DFT results

When a neutral Mg vacancy (V_Mg) (site 4 of 5) in tetragonal Mg12RhIn3 in P4/mmm (32-atom supercell, referenced to the pure elements) is calculated with r2SCAN+D3(BJ) (remark: doubtful: it includes the strain energy of another functional's geometry), the formation energy E_f is 1.07 eV. We ran TM on a neutral Zn antisite on the Zr site (Zn_Zr) in cubic ZrZn3 in Pm-3m (32-site supercell, μ_Zr at the Zr-rich limit) (remark: doubtful: it includes the strain energy of another functional's geometry) and found that its formation energy E_f is 2.27 eV. We ran DFT-r2SCAN on a neutral interstitial O atom (O_i) in rhombohedral Zr2ZnGa3 in R-3m (24-atom supercell, referenced to the pure elements) and found that its formation energy E_f is -1.83 eV. When a neutral N vacancy (V_N) in monoclinic KC2N2I in C2/m (24-atom supercell, referenced to the pure elements) is calculated with SevenNet-0 (machine-learned potential), the formation energy E_f is 4.33 eV.